We ran r²SCAN on CdCrSe2 (space group I212121) and found that its E_form is -0.6 eV per atom.
When NaHgAs (space group P4/nmm) is calculated with r²SCAN, the E_form is -0.3 eV per atom.
We ran r²SCAN on Sm3NbO7 (space group Amm2, orthorhombic) and found that its E_form is -3.6 eV per atom.
We ran r²SCAN on RbKPb2O3 (space group R32, rhombohedral) and found that its E_form is -1.4 eV per atom.
We ran r²SCAN on Na3LiTi2O6 (space group C2/m, monoclinic) and found that its E_form is -2.7 eV per atom.
We ran HSE on KZnSb (space group P63/mmc, hexagonal) and found that its E_form is -0.5 eV per atom.
We ran r2SCAN+rVV10 on SrAl2Si (space group Cmcm, orthorhombic) and found that its E_form is -0.3 eV per atom.
When Pt2InBi (space group P-6m2, hexagonal) is calculated with r²SCAN, the E_form is -0.5 eV per atom.
When Ti3Ru2Ir (space group P-3m1, trigonal) is calculated with r²SCAN, the E_form is -0.9 eV per atom.
We ran r2SCAN+rVV10 on RbSnI3 (space group R3c, rhombohedral) and found that its E_form is -1.0 eV per atom.
We ran HSE on Mg6SbPN2 (space group P4/mmm, tetragonal) and found that its E_form is -0.7 eV per atom.
We ran HSE on Ba2ZnTeO6 (space group R-3m) and found that its E_form is -2.0 eV per atom.
We ran r2SCAN+rVV10 on Ba2NiTiO5 (space group P4/mmm, tetragonal) (no spin) and found that its E_form is -2.8 eV per atom.
We ran GGA-PBEsol on SrIn (space group Pm-3m, cubic) and found that its E_form is -0.5 eV per atom.
When SrIrPH (space group P-6m2, hexagonal) is calculated with r2SCAN+rVV10, the E_form is -0.7 eV per atom.
We ran r²SCAN on PdIrO4 (space group P2/m, monoclinic) and found that its E_form is -0.7 eV per atom.
We ran HSE on Sr2SnGeO6 (space group I4/m, tetragonal) and found that its E_form is -2.3 eV per atom.
When MoPSe2 (space group P-3m1, trigonal) is calculated with r2SCAN+D4, the E_form is -0.6 eV per atom.
When Sr3Ir4Sb4 (space group I-43m, cubic) is calculated with GGA-PBE, the E_form is -0.5 eV per atom.
When TiH (space group Fm-3m, cubic) is calculated with r²SCAN, the E_form is -0.4 eV per atom.
When Li3BaCd2P3 (space group P63/mmc, hexagonal) is calculated with r2SCAN+rVV10, the E_form is -0.7 eV per atom.
We ran r²SCAN on Y4GaGe3 (space group Pmm2) and found that its E_form is -0.9 eV per atom.
We ran r²SCAN on Tl3Cu2Se3 (space group P3m1, trigonal) and found that its E_form is -0.3 eV per atom.
We ran r²SCAN on Li3Pd2H (space group P-3m1, trigonal) and found that its E_form is -0.4 eV per atom.